Computed values

amorphous InGaZnO4 of low density (5.53 g/cm³), In atom (with a share of the trapped electrons; neighbours O at 2.07, 2.15, 2.25 and 2.50 Å; nearest metal In at 2.86 Å; 2.55 Å from the defect) at interstitial H (charge -1; as a hydroxyl; nearest metals Zn at 2.5 Å, Zn at 2.5 Å, In at 2.6 Å, Ga at 2.7 Å and Ga at 2.9 Å); LAK on r2SCAN geometries (remark: such values missed their lab check, which had only other elements; a learned potential made the glass; metals trap two of the electrons, and in HSE06 such forms are almost never as stable as charge +1); quadrupole coupling C_Q of ¹¹⁵In: -354 MHz; field-gradient asymmetry η: 0.62